* Co₂Ni₈Zn in C2/m, (1 0 0) face, 18.2 Å thick layer: HISS (remark: doubtful: the cells may be in different spin or electronic states, so their differences needn't come from the stated change) density of states within about 0.2 eV of the Fermi energy 0.168 states/eV per atom, spin polarization P close to the Fermi level 9.15 %, maximum site-projected spin moment 2.363 μB
* TiV₂NiSi₂ in R3̄m, (112̄0) face, 3.7 Å thick layer: PBEsol density of states within about 0.2 eV of the Fermi energy 1.181 states/eV per atom
* HfPt₃Pd₄ in Immm: PBEsol density of states within about 0.2 eV of the Fermi energy 0.887 states/eV per atom, G_Hill 87.16 GPa, Young's modulus (Voigt–Reuss–Hill average) 231.7 GPa, Poisson's ratio (Hill) 0.329, polycrystalline P-wave velocity 4.593 km s⁻¹, speed of sound (shear waves, polycrystal) 2.318 km s⁻¹
* Hf6In2N in P-3m1, (0001) surface, 10.2 Å film: r2SCAN density of states within about 0.2 eV of the Fermi energy 1.118 states/eV per atom
* PdNiSn₄ in P2₁/c, (0 1 0) face, 10.4 Å thick layer: PBEsol (remark: doubtful: this method may have relaxed the cell to another structure than the given one) density of states within about 0.2 eV of the Fermi energy 0.438 states/eV per atom
* La₂Ni in C2/m, (1 1 0) face, 3.5 Å thick layer: BLYP density of states within about 0.2 eV of the Fermi energy 1.286 states/eV per atom
* SrAu₅Ga in I4̄m2, (1 0 0) face, 3.6 Å thick layer: LDA (remark: doubtful) density of states within about 0.2 eV of the Fermi energy 0.308 states/eV per atom
* Ti₂NbZn in I4/mmm, (1 0 0) face, 3.9 Å thick layer: PBEsol density of states within about 0.2 eV of the Fermi energy 1.317 states/eV per atom
* NpAs₂ in P4/nmm: OFR2 density of states within about 0.2 eV of the Fermi energy 1.021 states/eV per atom, spin polarization P close to the Fermi level 69.11 %, maximum site-projected spin moment 2.969 μB; vs expt.: ordered moment = 1.45 μB (ZrSiS type, for Np)
* ScPd₇Ge₂ in I4/mmm: PBEsol density of states within about 0.2 eV of the Fermi energy 0.331 states/eV per atom, G_Hill 55.75 GPa, Young's modulus (Voigt–Reuss–Hill average) 150.5 GPa, elastic stiffness constant C11 230.4 GPa, elastic stiffness constant C12 144.9 GPa, elastic stiffness constant C13 127.8 GPa
* Co₅Si in P4/mmm: HISS (remark: doubtful: the cells may be in different spin or electronic states, so their differences needn't come from the stated change) density of states within about 0.2 eV of the Fermi energy 0.333 states/eV per atom, spin polarization P close to the Fermi level -38.26 %, maximum site-projected spin moment 2.167 μB
* ordered Mg₀.₇₅Zn₀.₂₅Au in P4/mmm, (1 1 0) face, 4.6 Å thick layer: r2SCAN+SOC density of states within about 0.2 eV of the Fermi energy 0.378 states/eV per atom
* InSn₃Bi in P2₁/m, (0 1 0) face, 8.0 Å thick layer: HSE06 (remark: doubtful: the cells may differ in a second way, such as a distortion that only some of them made, so their differences needn't come from the stated change) density of states within about 0.2 eV of the Fermi energy 0.304 states/eV per atom
* Rb in I4/mmm, (0 0 1) face, 5.3 Å thick layer: r2SCAN+SOC (remark: doubtful) density of states within about 0.2 eV of the Fermi energy 1.145 states/eV per atom
* Sc2RuSn in P4/mmm: PBEsol (remark: doubtful) density of states within about 0.2 eV of the Fermi energy 0.334 states/eV per atom
* CrRh in P4/mmm, (1 1 0) face, 11.1 Å thick layer: HSE06 density of states within about 0.2 eV of the Fermi energy 0.553 states/eV per atom, spin polarization P close to the Fermi level 61.03 %, maximum site-projected spin moment 3.891 μB